Simulation summary

With r²SCAN+rVV10, we obtain for the Ni3Sn4(100) [C2/m]/FePd(001) [P4/mmm] interface a work of separation of 3.24 J/m², a shortest distance across of 2.32 Å and a contact potential of 0.00 eV.

Calculations on R-3m Ca2Pt3O8(0001) on Fm-3m ZrO2(111) with r²SCAN+rVV10 with HSE06 band edges yield a valence offset (film less substrate) of 3.23 eV and a conduction offset (film less substrate) of 1.20 eV.

Calculations on the TaB2(10-12) [P6/mmm]/ZnP2(001) [P43212] interface with r²SCAN+rVV10 yield a shortest distance across of 1.98 Å and an interface dipole of 0.09 eV.

With r²SCAN+rVV10, we obtain for the TaO2(100) [P42/mnm]/BaO2(001) [I4/mmm] interface (remark: this method failed a lab check: work of separation) a work of separation of 0.36 J/m².

With r²SCAN+rVV10, we obtain for the Lu2SiO5(11-1) [C2/c]/SnSe(111) [Cmcm] interface a work of separation of 1.01 J/m², a shortest distance across of 2.20 Å and an interface dipole of -1.03 eV.

With r²SCAN+rVV10, we obtain for the CaHCl(001) [P4/nmm]/NdGaO3(001) [Pnma] interface a work of separation of 0.55 J/m², a shortest distance across of 2.48 Å and an interface dipole of 0.66 eV.

Calculations on the TaTe4(100) [P4/mcc]/RbCl(100) [Fm-3m] interface with r²SCAN+rVV10 yield a shortest distance across of 3.61 Å and an interface dipole of 0.29 eV.

With r2SCAN, we obtain for Si0.8Hf0.2O2 in contact with SiGe (remark: a learned potential made the glass; this method failed its lab check) an insulator density of 3.265 g/cm³ and an insulator's optical permittivity of 2.344.